Computed values

Within Eliashberg theory (on r²SCAN's linear response, with PBEsol's spin-orbit correction), Sc3Sb2Se (space group Immm, #71) is found to have a Sommerfeld coefficient γ in r2SCAN, with any correction for spin-orbit coupling of 6.28 mJ/(mol K²), a superconducting temperature by anisotropic Eliashberg theory in r2SCAN, with any correction for spin-orbit coupling of 0.0 K, an electron-phonon coupling λ in r2SCAN, with any correction for spin-orbit coupling of 0.23, a superconducting temperature by isotropic Eliashberg theory in r2SCAN, with any correction for spin-orbit coupling of 0.0 K, a product of λ and the phonons' mean square energy of 98.6 meV² and a logarithmic mean energy of the phonons that couple in r2SCAN, with any correction for spin-orbit coupling of 18.2 meV. Within r²SCAN with the coupling to phonons, CaMg4Zn2 (space group P4_2/mnm, #136) is found to have a Sommerfeld coefficient γ in r2SCAN, with any correction for spin-orbit coupling of 12.52 mJ/(mol K²). Within r²SCAN with the coupling to phonons, Mg2Cu3Be (space group P6_3/mmc, #194) is found to have a Sommerfeld coefficient γ in r2SCAN, with any correction for spin-orbit coupling of 6.82 mJ/(mol K²). HoNiC2 (space group Amm2, #38) was studied in r²SCAN with the coupling to phonons, where its Sommerfeld coefficient γ in r2SCAN, with any correction for spin-orbit coupling equals 3.72 mJ/(mol K²).